Calculated properties

Crystal	System	Theory	Remark	Result
Sn impurity at the Sigma 3 (112) symmetric tilt boundary about [11̄0] in bcc Mo	Γ = 1/0.73 atoms/nm²	PBEsol	only its sign in r2SCAN was checked against measurements	free-surface minus interface segregation energy per solute atom (Rice-Wang, negative = embrittling), with the most stable site on either fracture surface -2.31 eV
InGaZnO₄ in the amorphous phase	Ga atom (neighbours O at 1.84, 1.85 and 1.87 Å; H at 1.69 Å; nearest metal Ga at 2.97 Å; 1.69 Å from the defect) at interstitial H (charge -1; as H on metal; nearest metals Ga at 1.7 Å, Zn at 1.7 Å, Ga at 3.0 Å, In at 3.3 Å and Ga at 3.4 Å)	r2SCAN	not checked against measurements; a learned potential made the glass; the structure isn't a minimum in HSE06; usually not the lowest form at this charge; without the cell's charged background, about 0.2 eV higher per unit of positive charge; with the core hole its sign may differ	initial-state ΔBE(Ga 1s) vs. the Ga mean in the defect-free film -0.03 eV; initial-state Ga 1s core-level binding energy shift relative to the same atom in the defect-free structure 0.04 eV
non-crystalline SiO₂ with 4.1 surface OH groups per square nanometer	reaction O-[C8H11O2Si]* + Hf(NMe2)4 → O-Hf(NMe2)3* + [C8H11O2Si]NMe2 (Hf(NMe2)4 = tetrakis(dimethylamido)hafnium) at a full inhibitor layer of trimethoxy(phenyl)silane (bound by SiPh(OMe)3 + H* → SiC8H11O2* + CH4O; 2.1 per nm²), 10 Pa gas pressure, 1.45 nm² cell	transition-state theory on ωB97M-V//r2SCAN+rVV10	not checked against measurements; one patch of a glass that a learned potential made; the slab has a lower form; with estimated vibrations	log10 of the site-normalized net reaction rate in s⁻¹ at 150 °C, with competing channels neglected -8.3; log10 of the site-normalized net reaction rate in s⁻¹ at 250 °C, with competing channels neglected -8.1; log10 of the site-normalized net reaction rate in s⁻¹ at 350 °C, with competing channels neglected -7.9
an adlayer of SiH3 on Ru(0001)	1.02 nm² cell	rev-vdW-DF2	at best metastable in rev-vdW-DF2	work function at an adsorbate density of 4.9 nm⁻² 4.30 eV; mean atoms-in-molecules (Bader) net charge per adsorbate at 4.9 per square nanometre 0.19 e
adsorbed Co monomer on fully Cl-capped Si(111) (one Cl per topmost Si)	-	PBEsol	the same calculation in r2SCAN+rVV10 missed its lab check on barriers; the adatom is metastable, as it's lower once it enters or rearranges the surface; it may sink or react before it hops; it lies within the top layers, so is no ordinary adatom	E_d (hopping, easiest direction) 1.022 eV
a free-standing (112) film of 8 cation layers cut from tetragonal (P42/nmc) HfO2	indexed on a 3.6 × 3.6 × 5.2 Å cell, with 1 × (O replaced by NH) on each face per 36 Å² cell	HSE06 on r2SCAN+rVV10 geometries	not checked against measurements; it may have no barrier to the lower form; only metastable	surface energy per unit area (mean of both faces, relative to the crystal and free NH3 and H2O at 0 K) 2.03 J m⁻²; energy with respect to the bulk monoclinic (P21/c) phase and isolated NH₃ and H₂O molecules at 0 K 730.0 meV per cation; ΔE_rxn of the bare slab with NH₃, evolving H₂O, per O exchanged for NH (negative if exothermic) 0.773 eV
aqueous conversion of [Ce(C2H3O2)2(H2O)6]⁺ (capped square antiprismatic, doublet, ligand bound by 3 carboxyl O) to [Ce(C2H3O2)2(H2O)6]⁺ (bicapped square antiprismatic, doublet, ligand bound by 4 carboxyl O)	ligand, in any protonation state: acetate	LC-ωPBE-D3(BJ)/SMD//B3LYP-D4 with no outer waters	not checked against measurements	ΔG°(25 °C) 11.1 kJ mol⁻¹
amorphous In-Ga-Zn-O (In:Ga:Zn = 5:1:3)	O atom (bonded to 2 In, 1 Ga and 1 Zn at 1.96 to 2.53 Å), pristine, quenched model 4	r2SCAN with semicore states	such values missed their lab check; a learned potential made the glass; the sign means little, as η is near 1	¹⁷O quadrupole coupling C_Q (eQV_zz/h) 2.68 MHz
layer of P(ads) on (Mo,N)-terminated β-Mo₂N(001)	A = 1.08 nm²	RPBE//rev-vdW-DF2	not checked against measurements	ΔE_f per adsorbate at 0.9 nm^-2 vs. PH₃(g) and H₂(g), mean -2.02 eV; ΔE_f per adsorbate at 3.7 nm^-2 vs. PH₃(g) and H₂(g), mean -1.77 eV; ΔE_f per adsorbate at 5.6 nm^-2 vs. PH₃(g) and H₂(g), mean -1.52 eV; ΔE_f per adsorbate at 9.3 nm^-2 vs. PH₃(g) and H₂(g), mean -0.84 eV; ΔE_f per adsorbate at 13.0 nm^-2 vs. PH₃(g) and H₂(g), mean -0.50 eV; ΔE_f per adsorbate at 16.7 nm^-2 vs. PH₃(g) and H₂(g), mean -0.26 eV